{"formula": "(001)-oriented monoclinic Ba2TiOF6 surface", "sg": "Cc", "xc": "r2SCAN+U+rVV10", "surface energy [J/m2]": 0.45}